Simulation summary

At the DFT (r2SCAN) level, CoAuGe2 (R-3m) shows a B0 of 115 GPa.
According to r2SCAN+rVV10, C20H16N4O16Pr2 (P-1) has a B0 of 39 GPa.
At the DFT (r2SCAN) level, ScCu2Zn5 (Immm) shows a B0 of 93 GPa.
According to DFT (r2SCAN), hexagonal InGaO3 (P63/mmc) has a B0 of 198 GPa.
At the DFT (r2SCAN) level, FeSbS (P21/c) shows a B0 of 128 GPa.
At the DFT (r2SCAN) level, Sr2NiIrIn4 (Amm2) shows a B0 of 56 GPa.
At the DFT (r2SCAN) level, Au2ZnAl (P4mm) shows a B0 of 115 GPa.
At the DFT (r2SCAN) level, La2NiGe2 (C2/m) shows a B0 of 68 GPa.
At the DFT (r2SCAN) level, Hf5Rh2In4 (Pbam) shows a B0 of 125 GPa.
According to DFT (r2SCAN), Ca5InAl2 (I4/mcm) has a B0 of 30 GPa.
At the DFT (r2SCAN) level, Sr2RhPt3Zn4 (P-4m2) shows a B0 of 99 GPa.
At the DFT (r2SCAN) level, SrPdAu (Imma) shows a B0 of 87 GPa.